formula; symmetry; functional; result
NpBeBaN₃; P1̄; DFT-r2SCAN; "mean Bader charge (Ba) 1.45 e; mean Bader charge (Be) 1.69 e; mean Bader charge (Np) 2.23 e; mean Bader charge (N) -1.79 e"
Am₂O₉P₂; Cmce; DFT-r2SCAN; "mean Bader charge (Am) 2.55 e; mean Bader charge (P) 3.89 e; mean Bader charge (O) -1.43 e"